DFT results

GGA-PBEsol run on Mg₂Se₄TeZn₃ (R3m, #160) finished: mean electron effective mass = 0.11 electron masses